Computed values

* zinc-blende indium phosphide (F-43m), Ge_P: DD-RSH-CAM (remark: this method missed its lab check) lowest stable charge -1 e
* Ga_In with added H near the a-HfO2/a-In2O3 interface, d_int = 3.1 Å (in a-In2O3, from interface #1): HSE06 (remark: one site in one model) net spin moment (charge state +1) 0.00 μB
* reaction MoCp2Cl* + Al(CH3)3Cl* → Mo(CH3)Cp2Cl* + Al(CH3)2Cl* on Mo(110): harmonic transition-state theory on RPBE//rev-vdW-DF2 (remark: close to its periodic image, so may depend on the cell's size; the barrier may be far too high, as the path may not begin at the reactant's lowest pose; only an estimate, as no saddle converged) log10 of the backward rate constant in s⁻¹ (300 °C, per site at unit coverages) -14.2
* Si(111), with one H on each top Si atom, etch step (*Si)GeF3 + F(g) → *Si• + GeF4(g) (F• breaking the last Ge-Si back bond, from the Ge side), 1.15 nm² cell: HSE06-D3(BJ)//r2SCAN+rVV10 with a CCSD(T) cluster correction (remark: not checked against measurements) reaction energy (from the separated reactants to the separated products) -2.15 eV